Within rev-vdW-DF2//r²SCAN+rVV10, an inhibitor layer of hexanethiol (bound by HexSH → C6H13S* + ½ H2) on bare Cu(111) (1.48 nm² cell) (remark: r2SCAN+rVV10 missed its lab check on layers' densities and losses) is found to have a saturation packing density, limited by available sites or by a loss of over 1.3 eV in energy gain relative to the first molecule of 6.1 molecules per nm².